DFT results

MoRhPt (Imm2, #44); r2SCAN; second-order elastic constant C44: 198 GPa; second-order elastic constant C55: 95.9 GPa; second-order elastic constant C66: 187 GPa
RhPd2In4 (I4/mmm, #139); r2SCAN; second-order elastic constant C11: 151 GPa; second-order elastic constant C12: 108 GPa; second-order elastic constant C13: 107 GPa; second-order elastic constant C33: 147 GPa; second-order elastic constant C44: 58.0 GPa; second-order elastic constant C66: 51.8 GPa
YB3O6 (Ibam, #72); r2SCAN; second-order elastic constant C44: 113 GPa; second-order elastic constant C55: 36.5 GPa; second-order elastic constant C66: 31.3 GPa
UCo (I2_13, #199); r2SCAN; second-order elastic constant C11: 390 GPa; second-order elastic constant C12: 122 GPa; second-order elastic constant C44: 45.6 GPa